DFT results

PBEsol run on Ti3MoSi4C8 in R3m finished: enthalpy of formation = -0.02 eV per atom
HSE06 run on CsKTl2Se4 in I4 finished: enthalpy of formation = -0.74 eV per atom
r2SCAN run on MgY2Ni4Sn3 in P-4m2 finished: enthalpy of formation = -0.48 eV per atom
r2SCAN run on In5BAs4Sb2 in P3m1 finished: enthalpy of formation = -0.05 eV per atom
PBEsol run on ZnSbSe2I in C2/m finished: enthalpy of formation = -0.44 eV per atom
r2SCAN run on Cs2CdSnTeSe3 in Cmm2 finished: enthalpy of formation = -0.96 eV per atom
rev-vdW-DF2 run on Hf2Pt2Se7Te in P3m1 finished: enthalpy of formation = -0.84 eV per atom
BLYP run on BaCa3Te4 in Cmmm finished: enthalpy of formation = -1.86 eV per atom
HSE06 run on EuNi2Ga in P6_3/mmc finished: enthalpy of formation = -0.37 eV per atom
vdW-DF2 run on Co2In2Cu in R3m (remark: doubtful: it includes the strain energy of another functional's geometry) finished: enthalpy of formation = 0.57 eV per atom
PET-OMat-S (machine-learned potential) run on Sr4SbAsBr2 in P2_1/m finished: enthalpy of formation = -1.57 eV per atom
PET-OMat-S (machine-learned potential) run on MgHf2Ni4Al in P312 finished: enthalpy of formation = -0.48 eV per atom
WC run on YAgCuCd in F-43m finished: enthalpy of formation = -0.26 eV per atom
r2SCAN run on YPt2NiGa4 in R-3m finished: enthalpy of formation = -0.69 eV per atom
HSE06 run on Cu5CoPd3Pt in Pmm2 finished: enthalpy of formation = -0.17 eV per atom
AM05 run on Nb3Au2 in I4/mmm (remark: doubtful: it includes the strain energy of another functional's geometry) finished: enthalpy of formation = -0.18 eV per atom
BLYP run on LaIr3Ni2 in P6/mmm (remark: doubtful: it includes the strain energy of another functional's geometry) finished: enthalpy of formation = -0.45 eV per atom
vdW-DF3-opt2 run on AgCu5P in P4/mmm finished: enthalpy of formation = 0.04 eV per atom
PBEsol run on LiMgPtPb in F-43m finished: enthalpy of formation = -0.49 eV per atom
r2SCAN run on copper(II) fluoride in Pa-3 finished: enthalpy of formation = -1.75 eV per atom [lab value: CuF2 (P21/c): formation enthalpy = -542.7 kJ/mol (298 K)]
r2SCAN run on CsAcTe2 in P6_3/mmc finished: enthalpy of formation = -1.80 eV per atom
RPA@r2SCAN run on W3Ta2MoAl2 in Pm finished: enthalpy of formation = -0.15 eV per atom
r2SCAN run on PbTl2MoWO8 in R3m finished: enthalpy of formation = -1.85 eV per atom
r2SCAN run on Al4AsSb3 in I-42m finished: enthalpy of formation = -0.33 eV per atom
PBEsol run on Cu3Sn in I4/mmm finished: enthalpy of formation = 0.00 eV per atom [lab value: Cu3Sn (ε): formation enthalpy = -30 kJ/mol]
r2SCAN run on V2Pt3 in Immm finished: enthalpy of formation = -0.59 eV per atom
LDA run on Pb5Se2S2Te in Immm (remark: doubtful: it includes the strain energy of another functional's geometry) finished: enthalpy of formation = -0.54 eV per atom
PBEsol run on Ba2SrPbTe4 in P2/m finished: enthalpy of formation = -1.40 eV per atom
r2SCAN+rVV10 run on W2O3I2Br2 in P1 finished: enthalpy of formation = -1.42 eV per atom
HSE06 run on Ag3Ga2AlSeS5 in P1 finished: enthalpy of formation = -0.70 eV per atom
optB88-vdW run on Mg3Y2CuAu in P1 (remark: doubtful: it includes the strain energy of another functional's geometry) finished: enthalpy of formation = -0.35 eV per atom
r2SCAN run on MnAl2Sn in P6_3/mmc finished: enthalpy of formation = 0.17 eV per atom